First-principles data

| Compound | System | Method | Remark | Result |
|---|---|---|---|---|
| amorphous SiO2 surface bearing 4.1 OH groups per nm² | reaction O-H* + Mo(C6H6)2 → O-Mo(C6H6)(C6H6·H)* at a full inhibitor layer of bis(dimethylamino)dimethylsilane (bound by SiMe2(NMe2)2 + H* → SiC4H12N* + C2H7N; 2.1 per nm²), supercell area 1.45 nm², p_gas = 10 Pa | transition-state theory on ωB97M-V//r2SCAN+rVV10 | not checked against measurements; a structure isn't fully relaxed; one patch of a glass that a learned potential made; the product can fall back, so it assumes a further step that takes 1 s; the slab has a lower form; with estimated vibrations | log10(r_net / s⁻¹) per site at 150 °C, competing reactions neglected -26.1; log10(r_net / s⁻¹) per site at 250 °C, competing reactions neglected -23.8; log10(r_net / s⁻¹) per site at 350 °C, competing reactions neglected -22.2 |
| amorphous HfO2 surface bearing 6.7 OH groups per nm² | reaction Ru(tmm)(CO)3 → Ru(tmm)(CO)2* + CO (Ru(tmm)(CO)3 = tricarbonyl(trimethylenemethane)ruthenium) at a full inhibitor layer of butylphosphonic acid (bound by BuPO3H2 + OH* → PC4H10O3* + H2O; 3.3 per nm²), less one molecule per cell,, supercell area 1.19 nm², p_gas = 10 Pa | transition-state theory on rev-vdW-DF2//r2SCAN+rVV10 | not checked against measurements; an unconfirmed saddle; one patch of a glass that a learned potential made; with estimated vibrations | log10(r_net / s⁻¹) per site at 150 °C, competing reactions neglected -18.2; log10(r_net / s⁻¹) per site at 250 °C, competing reactions neglected -14.8; log10(r_net / s⁻¹) per site at 350 °C, competing reactions neglected -12.5 |
| bare Ru(0001) | reaction [C2H5O]* + MoO2Cl2 → Cl* + [C2H5O]MoO2Cl at a full inhibitor layer of ethanol (bound by EtOH → C2H5O* + ½ H2; 5.7 per nm²), 1.57 nm² cell, gas at 10 Pa | transition-state theory on optB88-vdW//r2SCAN+rVV10 | not checked against measurements; a higher saddle may lie on the way; a lower path may exist; from a constrained structure, not a true saddle; the adsorbed precursor is ionized, so this holds only at about one per cell; the top may be a constrained point on the way into the layer; with estimated vibrations | log10(r_net / s⁻¹) per site at 250 °C, competing reactions neglected 0.5; log10(r_net / s⁻¹) per site at 400 °C, competing reactions neglected 0.3; log10(r_net / s⁻¹) per site at 550 °C, competing reactions neglected 0.2 |
| bare Cu(111) | reaction HfCl4 → HfCl3* + Cl* at a full inhibitor layer of pyridine (bound by pyridine → C5H4N* + ½ H2; 4.7 per nm²), less one molecule per cell,, 1.48 nm² cell, gas at 10 Pa | transition-state theory on optB88-vdW//r2SCAN+rVV10 | not checked against measurements; from a constrained structure, not a true saddle; the inhibitors move aside, over an unknown barrier; the product can fall back, so it assumes a further step that takes 1 s; the top may be a constrained point on the way into the layer; with estimated vibrations | log10(r_net / s⁻¹) per site at 150 °C, competing reactions neglected -6.3; log10(r_net / s⁻¹) per site at 250 °C, competing reactions neglected -7.4; log10(r_net / s⁻¹) per site at 350 °C, competing reactions neglected -8.2 |
| (110)-oriented Mo with a (2×1) superstructure of O in threefold hollows (one O per two surface Mo atoms) | reaction BuSH → SBu* + H* (by S-H scission, with the H going to the surface's O; BuSH = butanethiol), supercell area 1.12 nm², p_gas = 10 Pa | transition-state theory on optB88-vdW//r2SCAN+rVV10 | r2SCAN+rVV10 missed its lab check on sticking probabilities; the product can fall back, so it assumes a further step that takes 1 s | log10(r_net / s⁻¹) per site at 150 °C, competing reactions neglected 2.2; log10(r_net / s⁻¹) per site at 250 °C, competing reactions neglected 0.9; log10(r_net / s⁻¹) per site at 350 °C, competing reactions neglected -1.4; log10(r_net / s⁻¹) per site at 450 °C, competing reactions neglected -3.1 |
| clean TiN (100) facet | reaction MoF6 → MoF6* (between the inhibitors) at a full inhibitor layer of butylphosphonic acid (bound by BuPO3H2 → PC4H10O3* + ½ H2; 5.6 per nm²), less one molecule per cell,, supercell area 1.78 nm², p_gas = 10 Pa | transition-state theory on rev-vdW-DF2//r2SCAN+rVV10 | not checked against measurements; from a constrained structure, not a true saddle; the adsorbed precursor is ionized, so this holds only at about one per cell; the top may be a constrained point on the way into the layer; with estimated vibrations | log10(r_net / s⁻¹) per site at 250 °C, competing reactions neglected 4.2; log10(r_net / s⁻¹) per site at 400 °C, competing reactions neglected 2.7; log10(r_net / s⁻¹) per site at 550 °C, competing reactions neglected -0.3 |
| amorphous Al2O3 with 7.2 OH per nm² | reaction O-H* + SiMe2Cl2 → O-SiMe2Cl* + HCl (SiMe2Cl2 = dichlorodimethylsilane), 1.11 nm² cell, gas at 10 Pa | transition-state theory on rev-vdW-DF2//r2SCAN+rVV10 | this method missed its lab check on sticking probabilities; one patch of a glass that a learned potential made; the adsorbed product is no minimum; the slab has a lower form | log10(r_net / s⁻¹) per site at 150 °C, competing reactions neglected 4.4; log10(r_net / s⁻¹) per site at 250 °C, competing reactions neglected 4.3; log10(r_net / s⁻¹) per site at 350 °C, competing reactions neglected 4.2; log10(r_net / s⁻¹) per site at 450 °C, competing reactions neglected 3.9 |
| bare W(110) | reaction HfCp2Me2 → Hf(C5H5)2Me* + Me* (HfCp2Me2 = bis(cyclopentadienyl)dimethylhafnium), 1.13 nm² cell, gas at 10 Pa | transition-state theory on r2SCAN+rVV10 | this method missed its lab check on sticking probabilities; the adsorbed molecule has a nearly broken bond; the product can fall back, so it assumes a further step that takes 1 s | log10(r_net / s⁻¹) per site at 150 °C, competing reactions neglected -12.8; log10(r_net / s⁻¹) per site at 250 °C, competing reactions neglected -10.2; log10(r_net / s⁻¹) per site at 350 °C, competing reactions neglected -8.4; log10(r_net / s⁻¹) per site at 450 °C, competing reactions neglected -7.1 |
| amorphous Si3N4 with 4.3 NH2 and 4.3 NH per nm² | reaction N-H* + HfCp2Cl2 → N-Hf(C5H5)2Cl* + HCl (HfCp2Cl2 = dichlorobis(cyclopentadienyl)hafnium) at a full inhibitor layer of acetic acid (bound by AcOH + NH2* → C2H3O2* + NH3; 4.3 per nm²), 1.16 nm² cell, gas at 10 Pa | transition-state theory on rev-vdW-DF2//r2SCAN+rVV10 | not checked against measurements; a higher saddle may lie on the way; a spectator ligand has slipped on or left its metal; its edge-sharing tetrahedra may be unusually reactive; one patch of a glass that a learned potential made; the slab has a lower form; with estimated vibrations | log10(r_net / s⁻¹) per site at 150 °C, competing reactions neglected -37.4; log10(r_net / s⁻¹) per site at 250 °C, competing reactions neglected -30.7; log10(r_net / s⁻¹) per site at 350 °C, competing reactions neglected -26.2 |
| Cu2O(100) with 5.6 bridging OH per nm² (a model of copper's native oxide) | reaction Ru(EtCp)(dmpd) → C14H19Ru* + H* (by C-H scission; Ru(EtCp)(dmpd) = (2,4-dimethylpentadienyl)(ethylcyclopentadienyl)ruthenium), 1.43 nm² cell, gas at 10 Pa | transition-state theory on rev-vdW-DF2//r2SCAN+rVV10 | this method missed its lab check on sticking probabilities; a by-product's leaving isn't counted; crowded by its periodic images; the product can fall back, so it assumes a further step that takes 1 s; with estimated vibrations | log10(r_net / s⁻¹) per site at 150 °C, competing reactions neglected -17.4; log10(r_net / s⁻¹) per site at 250 °C, competing reactions neglected -16.9; log10(r_net / s⁻¹) per site at 350 °C, competing reactions neglected -16.6; log10(r_net / s⁻¹) per site at 450 °C, competing reactions neglected -16.3 |
| m-ZrO2(-111) hydroxylated with 4.5 bridging OH nm⁻² | reaction Ru(tmm)(CO)3 → Ru(tmm)(CO)2* + CO (Ru(tmm)(CO)3 = tricarbonyl(trimethylenemethane)ruthenium) at a full inhibitor layer of aniline (bound by aniline + OH* → C6H6N* + H2O; 2.3 per nm²), less one molecule per cell,, supercell area 1.33 nm², p_gas = 10 Pa | transition-state theory on optB88-vdW//r2SCAN+rVV10 | not checked against measurements; an unconfirmed saddle; with estimated vibrations | log10(r_net / s⁻¹) per site at 150 °C, competing reactions neglected -8.9; log10(r_net / s⁻¹) per site at 250 °C, competing reactions neglected -7.0; log10(r_net / s⁻¹) per site at 350 °C, competing reactions neglected -5.8 |